Calculated properties

Within r²SCAN, the technetium iron germanide Tc<sub>2</sub>FeGe<sub>3</sub> (No. 65) is found to have a calculated band gap of 0.00 eV. CdSnSbAs (No. 9) was studied in HSE (remark: without spin-orbit coupling), where its calculated band gap equals 0.17 eV. YVO4 (I41/amd) (permittivity: HSE06) was studied in an optimally tuned hybrid with spin-orbit coupling and HSE06's permittivity, where its calculated band gap equals 5.22 eV. As measured, it has a band gap of 3.8 eV. the thallium magnesium chloride Tl<sub>2</sub>MgCl<sub>8</sub> (No. 12) was studied in HSE, where its calculated band gap equals 2.98 eV.